* SnGeSeTe [Pm], sheet, 1 layer: rev-vdW-DF2 (remark: doubtful) E_vac − E_CBM 3.51 eV
* CsKSnCl6 [#216], (110) slab, 3.7 Å film: PBE0@PBE E_vac − E_CBM 3.39 eV